Simulation summary

cesium cobalt selenide (CsCo$_{2}$Se$_{2}$) (I4/mmm, No. 139) by PBEsol+DMFT -> highest long-lived on-site d-electron moment in the paramagnetic (PM) phase 0.661 μ_B, maximum instantaneous local moment of a d shell 1.590 μ_B
NbMo$_{7}$ intermetallic (R-3m, No. 166), neutral interstitial B, 32-atom supercell by r²SCAN+D3(BJ)-ATM -> N(E) within ~0.4 eV of E$_{F}$ 0.552 states/eV per atom